Computed values

When B replacing Zn (site 2 of 2) in Zn4BeS5 in I-4m2, No. 119 (1 in 20) is calculated with HSE06 (remark: doubtful: it includes the strain energy of another functional's geometry), the energy of substitution is 4.21 eV.
When TiNiSi-type CoMnGe is calculated with PBEsol+DMFT, the calculated VBM–CBM gap is 0.00 eV.
When Rh2V5Ta in P-4m2, No. 115 is calculated with r2SCAN+SOC, the electronic density of states near the Fermi level (within about 0.4 eV) is 0.888 states/eV per atom.
When Bi replacing Ge (site 2 of 3) in CaGeO3 wollastonite (1 in 6) is calculated with r2SCAN, the total spin moment m_s of the cell is 1 μB and the maximum atom-resolved spin moment is 0.428 μB.
When a neutral S antisite on the Se site in HgCdSSe in Pmn21, No. 31 (32-atom cell, from the pure elements) is calculated with PET-OMAD-S+D3(BJ) (machine-learned potential), the formation energy E_f is -0.33 eV.
When Nb2TaV2Al in C2/m is calculated with HSE06, the calculated VBM–CBM gap is 0.00 eV.
We ran optB88-vdW on SnRhZr in P-62c, No. 190 and found that its electronic density of states near the Fermi level (within about 0.4 eV) is 0.423 states/eV per atom.
We ran OFR2 on a neutral Co interstitial in CoHfF6 in Fm-3m (32-atom cell) and found that its electronic density of states near the Fermi level (within about 0.4 eV) is 0.509 states/eV per atom, its spin polarization ratio near the Fermi energy is -99.91 %, its total spin moment m_s of the cell is 13 μB and its maximum atom-resolved spin moment is 2.470 μB.
We ran r2SCAN on Mg4Ga3InZn8 in P-1, No. 2 and found that its density is 5.713 g/cm3, its average nearest-neighbor distance is 2.756 Å, its unit-cell parameter a is 6.377 Å, its b is 6.518 Å, its c-axis lattice parameter is 7.408 Å and its avg. distance from Ga to its 12 NNs is 2.883 Å.
When the (1 1 0) surface plane of BiSc3Te2 in I4/mmm, No. 139 (5.8 Å film) is calculated with r2SCAN, the average nearest-neighbor distance is 2.915 Å, the height difference between the highest and lowest nuclei in the film is 3.815 Å and the shortest nearest-neighbor distance is 2.883 Å.
We ran HSE06+D3(BJ) on Cl substituting for S (site 1 of 3) in NbW3S3Se5 in P3m1 (1 in 9) and found that its electronic density of states near the Fermi level (within about 0.4 eV) is 0.197 states/eV per atom.
We ran HISS+SOC on a two-dimensional crystal of HfAg2Cl6 in P-31m, No. 162 (3 layers) and found that its calculated smallest direct gap is 4.888 eV.